Calculated properties

At the r2SCAN with HSE06 band edges level, Pt on Ta's site in Aurivillius-phase SrBi2Ta2O9 (Cmc21) (remark: a charge may not be stable; such peaks were too low in GaN) shows a PL peak position for radiative electron capture by the 0 charge state of 1.82 eV. At the optB88-vdW//rev-vdW-DF2 level, the reaction cyclo[CH(O)CH2CH2CHCHCH2CH2CH]* → cyclo[C(O)CH2CH2CHCHCH2CH2CH]* + H* on Pt(111) (remark: the same calculation in rev-vdW-DF2 missed its lab check; the barrier may be far too high, as the top wasn't joined to the reactant; no saddle, as the path falls straight to the products) shows an activation energy along the proposed path, from the adsorbed reactant of 0.29 eV. At the r2SCAN+rVV10 level, a perovskite SrHfO3 supercell of 8 formula units with 1 Sr replaced by La and another 1 by Li (lowest in energy of the configurations tested, no applied stress, space group Pm, referred to pseudocubic axes a ≤ b ≤ c) (remark: not checked against measurements) shows an a-axis lattice constant of 4.058 Å, a lattice constant b of 4.062 Å, a c-axis length of 4.063 Å, a formula-unit volume of 66.97 Å^3, a mean metal–anion–metal bridging angle between octahedra of 155.0 degrees and a maximum absolute deviation of the lattice angles α, β, γ from 90° of 0.6 degrees. According to HSE06, a Zn–Sb defect pair (Zn_Sn–Sb_Sn) in rutile SnO2 (P42/mnm, tetragonal) (most stable geometry for each charge state) (remark: the supercell may bias an open shell's anisotropy; not checked against measurements) has a P_min (q = 0), lowest principal value of the elastic dipole tensor P_ij (P > 0 for expansion) of -5.3 eV, a P_2 (q = 0), elastic dipole tensor eigenvalue with P_1 ≤ P_2 ≤ P_3 (positive for expansion) of -3.1 eV and a largest eigenvalue of the defect force-dipole tensor at charge 0 (positive when the defect expands the lattice) of 4.0 eV. According to DD-PBE0 on HSE06 geometries, a Ta–Al defect pair (Ta_Hf–Al_Hf) in monoclinic HfO2 (P21/c, monoclinic) (charge +1, spin 1/2, about C1 symmetry, nucleus: Al with 6 O at 1.84 to 2.10 Å, part of the defect, 2.08 Å from the atom with the most spin) (remark: a lower, rearranged state exists; the sign means little, as η is near 1) has a ²⁷Al nuclear quadrupole coupling constant (NQCC) of -6.11 MHz. According to PBEsol on HSE06 geometries, a Si–La defect pair (Si_Hf–La_Hf) in ordered Hf0.5Zr0.5O2 (Pc, monoclinic) (polar orthorhombic phase, Hf and Zr in alternate (001) planes, charge 0, spin 1/2, about C1 symmetry, nucleus: La with 8 O at 2.32 to 2.91 Å, part of the defect, 4.56 Å from the atom with the most spin) (remark: a lower, rearranged state exists; the isotropic part lacks core polarization) has an isotropic HFCC for lanthanum-139 of 30.7 MHz and a ¹³⁹La dipolar hyperfine term A_dip (A∥ = A_iso + 2A_dip) of 10.9 MHz. According to HSE06 on r2SCAN geometries, a Ga atom (bonded to 5 O; 3.08 Å from the defect) at interstitial H (charge -1; as H on metal; nearest metals Zn at 1.7 Å, Ga at 1.7 Å, Zn at 2.8 Å, Ga at 3.1 Å and Ga at 3.1 Å) in amorphous Ga-Zn oxide (Ga:Zn = 5:1) (remark: such values missed their lab check; a learned potential made the glass; usually not the lowest form at this charge) has a ⁷¹Ga quadrupole coupling constant (C_Q) of -18.3 MHz. At the DD-r2SCAN level, Cd on Mg's site in MgO (Fm-3m) (net spin 1 μB at charge +1 and 0 μB at charge 0) (remark: such values missed their lab check) shows an emission FWHM at 0 K for electron capture in charge state +1 of 0.67 eV. At the transition-state theory on RPBE//r2SCAN+rVV10 level, the etch step *RuF2 + *F → RuF3(g) (the Ru is an adatom, and takes F from the terrace) on RuAl(110) bearing 4.0 F per nm² on the terrace (1.00 nm^2 surface supercell) (remark: not checked against measurements; a higher saddle may lie on the way; its electronic state is in doubt; r2SCAN+rVV10's magnetism here may be an artefact; the products lie above the transition state) shows a log10[k(25 °C)/s⁻¹] for crossing the barrier of -2.2, a log10[k(250 °C)/s⁻¹] for crossing the barrier of 4.3 and a log10[k(600 °C)/s⁻¹] for crossing the barrier of 7.8. According to rev-vdW-DF2, CF3(ads) → CF2(ads) + F(ads) on the Ir(100) surface (remark: this method missed its lab check) has an E_TS − E_IS, with the adsorbed reactant as initial state of 0.28 eV. At the r2SCAN on HSE06 geometries level, Mg on Al's site next to Si on Al's site in theta-Al2O3 (C2/m) (charge +1, spin 1/2, on the Al site with 4 O at a mean 1.77 Å and the Al site with 6 O at a mean 1.93 Å, about C1 symmetry, nucleus: Si with 4 O at 1.62 to 1.67 Å, part of the defect, 4.38 Å from the atom with the most spin) (remark: HSE06, which gave the structure, may spread the hole too far) shows an integrated spin magnetization in the atom's Voronoi volume of 0.000 electrons. According to r2SCAN+rVV10 on r2SCAN geometries, cleavage along the (110) plane of cubic BAs (F-43m, cubic) (separated between two adjacent mixed B–As layers, originally 1.69 Å apart) (remark: not checked against measurements) has a relaxed W_sep (1×1 cell, total for the two surfaces) of 3.57 J/m2, an unrelaxed cleavage energy (total for both faces) of 5.37 J/m2 and an ideal cleavage strength (rigid separation, estimated at the opening where the r2SCAN stress peaks) of 37.2 GPa. At the r2SCAN+rVV10 level, Ca,Ta-codoped polar orthorhombic Hf0.5Zr0.5O2 (Pca2₁) with 3.12% Ca and 6.25% Ta on the cation sites (zero external stress, single Zr15Hf14Ta2CaO64 SQS cell, concerted ferroelectric switching by O migration across the cation layers via Pbcm) (remark: this method missed its lab check; real films switch at far lower fields) shows a forward-switching intrinsic E_c, from the steepest gradient of the energy–polarization path of 16.0 MV/cm and a backward intrinsic coercive field (maximum-slope estimate from the switching path) of 16.2 MV/cm. According to LDA on r2SCAN+rVV10 geometries, an unsupported (101) thin film of I41/amd anatase TiO2 with a thickness of 6 metal-atom layers (2×1 cell, bare, 1 Sr and 1 V_O per 39 Å² cell with Sr substituted for Ti, dopants in the outermost cation layer) (remark: not checked against measurements; includes a lasting rearrangement of the host) has a solution energy (taking up rock-salt SrO and giving off rutile TiO2) of 0.205 eV per Sr and a Δ(E_vac,near − E_vac,far) on doping (faces near to and far from the dopants) of -1.97 eV. At the PBEsol level, a cluster of 5 Nb atoms on a MoTe2 monolayer (lowest total energy among the structures sampled, no cluster-surface reaction) (remark: the same calculation in r2SCAN+rVV10 missed its lab check; the program warned about an electronic state) shows an energy released per atom on forming the adsorbed cluster from free gas-phase atoms (positive if exothermic) of 5.19 eV. According to rev-vdW-DF2, the loss of one H atom from adsorbed HCOOH to the Ru(10-15) surface, leaving HCOO* and H*, at an oxygen precoverage of 8.9 atoms per nm² (cell cross-section 1.35 nm^2) (remark: this method missed its lab check on clean surfaces' barriers; the layer rearranges into a higher form than its reference, and a lower one may exist; the search may have missed a lower arrangement of the layer) has an E_TS − E_IS, with the adsorbed reactant as initial state of 0.92 eV, an E_TS − E(separately adsorbed products) of 1.14 eV and a change in transition-state energy from the clean surface, with both energies relative to the gas of 0.79 eV. At the r2SCAN with a full core hole level, an O atom (neighbours Zn at 1.98 Å (which has 4 O), Zn at 1.98 Å (4 O), Zn at 2.09 Å (4 O), In at 2.10 Å (5 O); 2.54 Å from the defect) at an O vacancy (charge +2; the missing O was bonded to 1 In, 1 Ga and 2 Zn; nearest metals Zn at 2.1 Å, Zn at 2.3 Å, In at 2.4 Å, Ga at 2.4 Å and Zn at 3.3 Å) in In-Ga-Zn oxide (amorphous, 2:1:3 metal atomic ratio) (spectrum broadened by 1 eV, photon energies calibrated using the experimental ZnO peak) (remark: such values missed their lab check; a learned potential made the glass) shows an O K-edge absorption onset at a cross section of 0.25 Mb of 531.61 eV, an absorption-weighted mean photon energy ⟨E⟩ at the O K edge from 528 to 548 eV of 538.40 eV, a location of the 1st of 4 maxima in the O K-edge absorption cross-section of 533.7 eV, an O K-edge absorption peak energy (2nd of 4 peaks) of 535.4 eV, a position of the 3rd of 4 oxygen K-edge X-ray absorption peaks of 537.8 eV and an O K-edge NEXAFS peak position (4th of 4) of 541.7 eV. According to r2SCAN+rVV10, Ce-doped tetragonal HfO2 (P42/nmc) with 12.5% of the cation sites substituted (coherent with the (001) plane of the polar phase at -2% biaxial strain, in its own most stable orientation, one SQS supercell (Hf28Ce4O64)) (remark: this method missed its lab check; the tetragonal cell is distorted, and is tetragonal only on average; the cell is held, and may deform if free) has a mean static k value at fixed strain of 35.2, a static dielectric constant ε_33 along the film normal (fixed strain, 4-fold axis along the normal) of 20.1, a lowest eigenvalue of the clamped static dielectric tensor of 20.0, an intermediate principal static dielectric constant at constant strain of 35.3 and a largest principal low-frequency dielectric constant, clamped (fixed strain) of 50.2. At the PBEsol on HSE06 geometries level, an O vacancy (charge +2; 2.9 Å into the amorphous HfO2 from the SiO2/HfO2 interface nearest the channel's upper face; nearest its centre are O at 0.2 Å, Hf at 2.2 Å and Hf at 2.2 Å) in a stack of HfO2/SiO2 (IL)/Si(110) (remark: atoms' shifts narrowly missed their lab check; one small model of the interface; atoms move off their sites; the defect has rebonded away from its first site) shows a defect-induced chemical shift of the oxygen 1s binding energy (initial state, one atom, higher-valued of 2 environments at 2.6 Å from the defect centre) of 0.33 eV, an initial-state O 1s XPS shift produced by the defect at a single atomic site 2.7 Å from its center of 0.19 eV, an initial-state O 1s BE shift due to the defect for the atom with the 3rd highest of 3 distinct values 2.8 Å from its center of 0.31 eV, a defect-induced O 1s BE shift without final-state effects (one atom 2.8 Å from the defect center, 2nd highest signed value of the 3 site types there) of 0.54 eV, a defect-induced O 1s core-level binding energy shift (initial-state approximation, single atom at 2.8 Å from the defect centre, highest-valued of 3 groups there) of 1.00 eV and an initial-state O 1s XPS shift produced by the defect at a single atomic site 3.1 Å from its center of 0.42 eV. According to ωB97M-V/SMD//B3LYP-D4, the aqueous cleavage of the Si-O bond of Si(OH)2F-OH by F⁻ (3 further explicit waters, etchant at 1 mol/L, associative path) (remark: this method missed its lab check; the change with temperature is unreliable) has a base-10 logarithm of the per-bond Eyring rate in s⁻¹ at 80 °C and an etchant concentration of 1 mol L⁻¹ of -0.1. At the r²SCAN level, an isolated Ga atom dissolved interstitially in an amorphous Si-rich SiN:H dielectric (H atomic fraction 13%) (total cell charge 0, mean over cells of the lowest-energy site) (remark: the glass is a bond-switching model) shows a N↑ − N↓ of 1 Bohr magnetons. At the r²SCAN level, an O atom (bonded to 2 Ga and 2 Zn; to 2 Ga and 1 Zn without the defect; 3.39 Å from the defect) at an O vacancy holding one H (charge -1; as H on metal; the missing O was bonded to 2 Ga and 1 Zn; nearest metals Ga at 1.2 Å, Ga at 1.8 Å, Zn at 2.1 Å, Ga at 3.4 Å and Ga at 3.7 Å) in non-crystalline Ga-Zn oxide of metal composition Ga:Zn = 1:1 (remark: such values missed their lab check; a learned potential made the glass; metals trap two of the electrons) shows a ¹⁷O quadrupolar coupling constant C_Q of 3.06 MHz and an EFG tensor asymmetry of 0.79. According to r2SCAN on HSE06 geometries, a Ca–C defect pair (Ca_Al–C_N) in wurtzite AlN (charge +1, spin 1/2, about Cs symmetry, nucleus: Al with 4 N at 1.86 to 1.94 Å, 1.94 Å from the atom with the most spin) (remark: this charge is never the stable one) has a ²⁷Al nuclear quadrupole coupling constant (NQCC) of 8.58 MHz and an integrated spin magnetization in the atom's Voronoi volume of -0.003 electrons. According to TASK on r2SCAN geometries, P-4m2 GaAlAs2 doped with 1.4×10²¹ cm⁻³ Be (12.5% of the Ga sites) (non-SOC calculation, ordered alloy host at its undoped r2SCAN lattice constants, periodic neutral impurity array) (remark: the same calculation in HSE06 missed its lab check) has a m*_opt (holes) of 0.511 m_e and an ω_p (unscreened) of 1.92 eV. According to BEEF-vdW on rev-vdW-DF2 geometries, an ordered monolayer of the amine C8H19N (R-NH2 → RNH2*, R = octyl) on uncoated NiAl(110) substrate (areal density 4.33 nm⁻², 1-molecule supercell) (remark: not checked against measurements) has a SAM formation energy per molecule vs the unfunctionalized surface and gas-phase precursor (negative if exothermic) of -1.06 eV and a work function of the unfunctionalized surface of 4.93 eV. According to HSE06-D3(BJ)//r2SCAN+rVV10 with a CCSD(T) cluster correction, the etch step (*O)3SiCl + HF(g) + H2O(g) → (*O)2SiClF + *OH + H2O(g) (HF breaking the Si-O back bond, with H2O as the proton's relay) on α-cristobalite SiO2(101) surface with a coverage of 4.9 Cl/nm² (supercell cross-section 1.63 nm²) (remark: r2SCAN+rVV10 missed its lab check on barriers; the product is barely a minimum) has a backward barrier from the surface-bound products of 0.01 eV. According to HSE06, an O–Ga defect pair (O_i–Ga_In) in c-In2O3 (charge +1, spin 1/2, on the In site with 6 O at a mean 2.19 Å, about C1 symmetry, nucleus: O with 1 O at 1.32 Å, 1 Ga at 2.01 Å and 1 In at 2.43 Å, part of the defect and with the most spin) has an integrated p spin density inside the atomic PAW sphere of 0.477 electrons. At the r²SCAN level, an O atom (bonded to 1 In and 3 Zn; 3.33 Å from the defect) at interstitial H (charge -1; as a hydroxyl; nearest metals Zn at 2.5 Å, Zn at 2.8 Å, In at 2.8 Å, In at 2.8 Å and Zn at 2.8 Å) in In-Ga-Zn oxide (amorphous, 5:1:3 metal atomic ratio) (remark: such values missed their lab check; a learned potential made the glass; it may ionize in a larger cell; metals trap two of the electrons, and in HSE06 such forms are almost never as stable as charge +1; includes a lasting rearrangement of the glass) shows a ¹⁷O quadrupolar coupling constant C_Q of -2.98 MHz and an EFG tensor asymmetry of 0.59. At the r2SCAN+rVV10 level, oxygen vacancy (V_O) in the vicinity of the SiO2/Si(001) interface (0.1 Å into the Si from interface 1, total charge 0, reaction: Si-Si + HCl → Si-Cl + H-Si) (remark: one path at one site in one model; not checked against measurements) shows an energy change from the isolated neutral site and gaseous HCl to the initial state of -0.38 eV, a relative energy of the transition state (zero: separated neutral site and HCl gas molecule) of 0.69 eV and a final-state energy relative to the isolated neutral site and gas-phase HCl of -0.09 eV. According to HSE06 ΔSCF on r2SCAN geometries, a random atom in In-Ga-Zn oxide (amorphous, 3:2:1 metal atomic ratio) (pristine structure) (remark: not checked against measurements; a learned potential made the glass) has a mean O 1s core-level binding-energy shift over the 4 sites bonded to 2 In, 1 Ga and 1 Zn (relative to the O mean in the defect-free film) of 0.23 eV, an O 1s core-level binding energy shift relative to the O average in the defect-free film, averaged over the 3 sites bonded to 2 In and 1 Zn of -0.41 eV, an O 1s core-level binding energy shift relative to the O average in the defect-free film, averaged over the 7 sites bonded to 3 In and 1 Ga of 0.01 eV, an O 1s core-level binding energy shift relative to the O average in the defect-free film, averaged over the 5 sites bonded to 3 In and 1 Zn of -0.11 eV, an avg. ΔBE(O 1s) (5 sites bonded to 4 In, vs. mean O BE of the defect-free film) of -0.26 eV and an O 1s core-level binding energy shift relative to the O average in the defect-free film, averaged over the 3 sites bonded to 1 In and 2 Ga of -0.42 eV. According to r2SCAN with half a core hole, an O atom (neighbours Ga at 1.88 Å (which has 5 O), In at 2.01 Å (5 O), In at 2.09 Å (6 O)) in non-crystalline InGaZnO4 formed by cooling at 270 kelvin per picosecond (defect-free, quenched sample 8, rearranged to a lower-energy structure, broadened by 1 eV, energy axis aligned to the experimental ZnO peak) (remark: such values missed their lab check; a learned potential made the glass) has an O K-edge absorption onset at a cross section of 0.25 Mb of 531.11 eV, an absorption-weighted mean photon energy ⟨E⟩ at the O K edge from 528 to 548 eV of 538.99 eV, a location of the 1st of 5 maxima in the O K-edge absorption cross-section of 532.4 eV, an O K-edge absorption peak energy (2nd of 5 peaks) of 535.0 eV, a position of the 3rd of 5 oxygen K-edge X-ray absorption peaks of 538.8 eV and an O K-edge NEXAFS peak position (4th of 5) of 540.5 eV. According to transition-state theory on PBEsol with r2SCAN+rVV10's prefactor, an isolated Bi adatom on Zn(0001) (remark: the same calculation in r2SCAN+rVV10 missed its lab check on barriers; only a scale, as the barrier is under 3 kT) has a surface-diffusion hop rate per path, lowest-barrier direction, 250 °C of 1.6e+11 s⁻¹ and a surface-diffusion hop rate per path, lowest-barrier direction, 400 °C of 2.6e+11 s⁻¹.